Ag1 Au4 Cu2 in Pbam, no. 55; DFT-r2SCAN; nearest neighbours (Cu–Au) 2.63 Å; nearest neighbours (Cu–Ag) 2.73 Å
Ga1 Pt3 Zn3 in R-3m, no. 166; DFT-r2SCAN; unscreened plasma energy of free electrons 4.90 eV; least unscreened plasma energy over polarisations 4.79 eV; lowest plasmon 13.14 eV; plasmonic quality −ε1/ε2 at 633 nm 1.0; sunlight absorbed by an opaque piece 31 %; daylight through a 10 nm film 39 %
F5 Li1 Np1 in C2/c, no. 15; r²SCAN shifted to the HSE06 gap; refractive index at 589 nm (at 59° from c) 1.44; refractive index at 589 nm (along b) 1.46; refractive index at 589 nm (at 29° from a) 1.47
SeS (selenium monosulfide) in C2, no. 5; r²SCAN+rVV10; bulk over shear modulus 1.70; longitudinal sound speed 2.39 km/s; transverse sound speed 1.37 km/s; mean sound speed 1.52 km/s; Debye temperature 151 K; minimum lattice thermal conductivity 0.32 W/(m K)
K2Np2PuS6 in C2/m; r²SCAN+rVV10; magnetisation 0.44 T; spin polarisation at Fermi level 100 %
C26H30N4S4 in P-1, no. 2; r²SCAN+rVV10; energy of formation -0.06 eV per atom
Ag3HfBr2F6 in C2/m; DFT-r2SCAN; site moments (Br) 0.12 μB
F4 H3 Na1 in R-3c, no. 167; DFT-r2SCAN; electron density of states mass 0.60 m_e; effective density of conduction states at 300 K 1.2e+19 per cm³; distance to the next conduction band 4.68 eV; hole mass 5.6 m_e; hole density of states mass 5.3 m_e; effective density of valence states at 300 K 3e+20 per cm³
Ca2 Mg1 Sb2 in P2_1/c, no. 14; DFT-HSE06; calculated least direct gap 1.34 eV; calculated band gap with spin-orbit coupling 1.19 eV; calculated least direct gap with spin-orbit coupling 1.19 eV
C15 CaAl2 in Fd-3m, no. 227; DFT-r2SCAN; field gradient Vzz (Ca) 0.00 ×10²¹ V/m²; field gradient Vzz (Al) 0.75 ×10²¹ V/m²; field gradient's asymmetry (Al) 0.00; quadrupole coupling size (Al) 2.64 MHz; highest NQR line (Al) 0.793 MHz
Ga1 Re1 Si1 in P4/nmm, no. 129; DFT-r2SCAN; mean electron mass 0.52 electron masses
K1 Na1 O5 Si2 in P2_1/c, no. 14; DFT-r2SCAN; nearest neighbours (Si–O) 1.56 Å; nearest neighbours (Na–O) 2.25 Å; nearest neighbours (K–O) 2.76 Å
Ga1 K1 Na2 O3 in Pnma, no. 62; DFT-r2SCAN; mean electron mass 0.40 electron masses
Cu1 Ni2 Sc4 Zn1 in R-3m, no. 166; DFT-r2SCAN; plasma frequency 4.50 eV; rms Fermi velocity 4.50 ×10⁵ m/s; resistivity times mean free path 11.5 ×10⁻¹⁶ Ω m²; lowest plasma frequency 4.46 eV; highest plasma frequency 4.53 eV; resistivity times mean free path along best axis 11.4 ×10⁻¹⁶ Ω m²
Ba1 O12 Sn4 Zn3 in Im-3, no. 204; DFT-HSE06; calculated least direct gap 2.99 eV; calculated band gap with spin-orbit coupling 2.96 eV; calculated least direct gap with spin-orbit coupling 2.99 eV
Bi3 Sr2 in Immm, no. 71; r²SCAN+rVV10; field gradient Vzz (Sr) 1.90 ×10²¹ V/m²; field gradient's asymmetry (Sr) 0.21; quadrupole coupling size (Sr) 14.0 MHz; highest NQR line (Sr) 2.33 MHz
BaPd3Bi2 in C2/m; DFT-r2SCAN; mean Bader basin volume (Ba) 26.6 Å³; mean Bader basin volume (Pd) 21.8 Å³; mean Bader basin volume (Bi) 26.8 Å³
Ir3 Mg2 Zr2 in R-3m, no. 166; DFT-r2SCAN; nearest neighbours (Mg–Ir) 2.69 Å; nearest neighbours (Zr–Ir) 2.69 Å
Ba1 Pt5 Si12 in C2/m, no. 12; DFT-r2SCAN; mean Bader charge (Ba) 1.29 e; mean Bader charge (Pt) -1.74 e; mean Bader charge (Si) 0.62 e
C2 Se1 Y2 in C2/c, no. 15; DFT-r2SCAN; mean Bader charge (Y) 1.88 e; mean Bader charge (C) -1.15 e; mean Bader charge (Se) -1.46 e
Ag2 Cs1 Sc3 Se6 in C2/m, no. 12; r²SCAN+rVV10; band centre from the valence band top (filled shells, Se 4p) -2.38 eV
Cs2 Ge1 Mg1 O4 in Pc, no. 7; DFT-r2SCAN; nearest neighbours (Ge–O) 1.76 Å; nearest neighbours (Mg–O) 1.94 Å; nearest neighbours (Cs–O) 3.08 Å
H2 Mn3 O16 P4 Pb2 in P2_1/c, no. 14; r²SCAN+U shifted to the HSE06 gap; refractive index at long wavelengths 1.77; electronic permittivity 3.14; refractive index at 589 nm 1.80; birefringence at long wavelengths 0.016; birefringence at 589 nm 0.016; Abbe number 45
Ni1 Pt9 Ta2 in P4/mmm, no. 123; DFT-r2SCAN; nearest neighbours (Ta–Pt) 2.69 Å; nearest neighbours (Pt–Pt) 2.77 Å; nearest neighbours (Ni–Pt) 2.79 Å
Ag2 Bi3 Na1 Se6 in C2/m, no. 12; r²SCAN+rVV10; mean Bader charge (Na) 0.85 e; mean Bader charge (Ag) 0.41 e; mean Bader charge (Bi) 1.13 e; mean Bader charge (Se) -0.84 e
Cs1 Er1 O12 P4 in P2_1/c, no. 14; DFT-r2SCAN; elastic constant (C46) -15.7 GPa
O1 Sc1 Zr3 in Pm-3m, no. 221; DFT-r2SCAN; shear modulus 61.5 GPa; Young's modulus 158 GPa; Poisson ratio 0.28; density 5.90 g/cm³; hydrostatic bulk modulus 120 GPa; universal anisotropy index 0.23
Cs8 Hf1 Mo6 O24 in C2/m, no. 12; DFT-r2SCAN; electrons per atom (filled shells, O 2p) 4.8; band centre from the valence band top (filled shells, O 2p) -1.57 eV
Ag1 La2 Sn2 in P4/mbm, no. 127, 119Sn Mössbauer spectrum; DFT-r2SCAN; isomer shift against CaSnO3 or SnO2 (Sn) 2.00 mm/s; quadrupole splitting (Sn) 1.67 mm/s; field gradient Vzz (Sn) -20.1 ×10²¹ V/m²; field gradient's asymmetry (Sn) 0.12
La1 Mg4 Pt2 in P4_2/mnm, no. 136; DFT-r2SCAN; interband ε2 (3 eV) 8.2; interband ε2 (5 eV) 5.0
Mn6O11F in Cm; DFT-HSE06; calculated band gap 1.07 eV
Dy1 I1 Te1 in Pmmn, no. 59; r²SCAN+rVV10; hole mass (along a) 0.26 m_e; hole mass (along b) 0.56 m_e; hole mass (along c) 39 m_e